At the DFT-r2SCAN level, the (111) surface of GdAl2 [Fd-3m] (ending in Gd over Al) shows a WF of 3.11 eV.

According to DD-RSH-CAM, F on O's site in Hf2ON2 [P1] (site 1a at 0.52 0.99 0.7) (remark: further charges may be stable) has a (-/+) level relative to the valence band maximum of 3.52 eV and a (-/+) level's depth below the conduction band minimum of 0.03 eV.

According to r2SCAN with HSE06 band edges, an Al monovacancy in triclinic AlVO4 [#2] (Wyckoff site 2i, x = 0.46, y = 0.38, z = 0.71) (remark: further charges may be stable) has a zero-phonon line energy E_ZPL for capture of an electron by the defect with charge -2 of 2.49 eV, a Franck-Condon shift dFC for capture of an electron by a center of charge -2 of 0.86 eV, a ⟨ħω⟩ (e⁻ capture, initial q = -2) of 91 meV, a lower limit on the Huang–Rhys factor for electron capture by a center of charge -2 of 9.5, a classical NMP barrier (e⁻ capture, initial charge state -2) of 0.76 eV and an Eem (radiative e⁻ capture, initial charge -2) of 1.62 eV.

At the r2SCAN with HSE06 band edges level, Ga on Ag's site in Ag2Ga2Se3S [C2] (remark: further charges may be stable) shows a zero-phonon line for hole capture in charge state +1 of 1.12 eV, a Franck–Condon shift for hole capture at charge +1 of 0.50 eV, a mean phonon energy ħω for hole capture at q = +1 of 21 meV, a lower bound on the electron–phonon coupling strength (Huang–Rhys S) for hole capture at defect charge +1 of 23.5, a classical activation energy for non-radiative capture of a hole by the defect with charge +1 of 0.19 eV and a PL band maximum ħω_max for radiative capture of a VBM hole in charge state +1 of 0.62 eV.

At the r2SCAN+U level, a (311)-oriented surface of cubic Sr2MnZrO6 [#225] (top layer SrO2 (out of SrO3), then Zr, from the bulk band edges) shows an ionization energy of 5.72 eV.

At the DFT-r2SCAN level, a neutral Ir monovacancy in orthorhombic Ca6Ir2Ag [#71] (4i, frac. coords. 0 0 0.38, μ_Ir at the Ir-rich limit) shows a formation energy of the unrelaxed defect of 1.42 eV and a total magnetic moment change ΔM of 0.0 μ_B.

At the PBE0 level, F on O's site next to Sr on Hf's site in HfZrO4 [Pc] (an ordered alloy) (remark: the host may rearrange around F_O–Sr_Hf(+1)) shows a (-/+) level relative to the valence band maximum of 1.44 eV.

At the DFT-r2SCAN level, a (001)-oriented surface of monoclinic Sr8Fe3N8 [#12] (top layer Fe, then Sr and, on the other side, top layer Sr, then N and N) shows an averaged surface energy E_surf of 0.98 J/m² and a mean direction-averaged surface stress (tensile positive) of 0.9 N/m.

At the r2SCAN with HSE06 band edges level, a F-on-O substitution in monoclinic BaW2TeO9 [#4] (2a (0.01, 0.14, 0.7)) shows a full width at half maximum of the emission band at 300 K for hole capture at charge 0 of 0.68 eV.

At the DFT-r2SCAN level, a (10-11)-oriented surface of hexagonal SrPd5 [#191] (top layer SrPd2, then Pd) shows a WF of 3.71 eV.

At the DFT-r2SCAN level, a pair made of an Al-on-Zn substitution and a Zn monovacancy in cubic ZnS shows an Eb (Al_Zn[+] + V_Zn[2-] -> (Al_Zn–V_Zn)[-], > 0 is attractive) of 0.95 eV.

At the DFT-HSE06 level, a pair made of substitutional C and Cu in an interstitial position in Si (remark: the host may rearrange around C_Si–Cu_i(-1); shallow levels aren't counted) shows a lowest stable charge state of -1 e.